Computed values

formula & space group & system & functional & remark & result \\
\hline
monoclinic yttrium cyanamide (Y₂(CN₂)₃) & C2/m, No. 12 & P interstitial defect (Pᵢ) & r2SCAN & may include the filling of a band & P–host binding energy for a single guest atom -3.78 eV \\
thortveitite-type scandium digermanate & C2/m, No. 12 & - & r2SCAN & - & ρ_calc 4.20 g cm⁻³; energy relative to competing phases 11 meV/atom; cohesive energy per atom 6.01 eV/atom \\
orthorhombic Au₃In₂₀CrSe₃₂ & Fmm2, No. 42 & - & r²SCAN+rVV10 & - & ρ_calc 5.76 g cm⁻³; energy relative to competing phases 43 meV/atom; cohesive energy per atom 3.36 eV/atom; electronic density of states at the Fermi level N(EF) 0.05 per eV per atom \\
Hf4ZrN5 & I4/m & dilute Bi solute & r2SCAN & - & E_sol(Bi_Zr) 5.75 eV; E_sol(Bi_Zr) at the solubility limit 5.75 eV; misfit volume of substitutional bismuth on the zirconium sublattice 8.9 Å3 \\